Computed values

[a dielectric-dependent hybrid+SOC] β-AlGaO3/β-Ga2O3 on β-Al0.75Ga1.25O3(−201): conduction band offset Ec(second layer) − Ec(first layer) = -0.859 eV, theoretical bandgap of the first layer = 6.28 eV, theoretical bandgap of the second layer = 5.21 eV
[r2SCAN+rVV10] I4₁/amd Sn (110) covered by P6₄22 TaSi₂ (0001), coincidence cell 3: interface separation energy = 2.08 J/m^2, shortest interfacial contact distance = 2.67 Å, contact potential difference Φ(film) − Φ(substrate) = -0.241 eV
[r2SCAN+rVV10 with HSE06 band edges] Fm3̄m TiC (100)/Pnma Sb₂S₃ (100) (remark: this method failed a lab check: a barrier's change between two metals on one substrate): electron injection barrier = 0.673 eV, hole injection barrier = 1.11 eV
[DFT (r2SCAN)] orthorhombic Mn₄FeCo₃ (space group Immm): shear elastic modulus = 94 GPa, tensile modulus = 232 GPa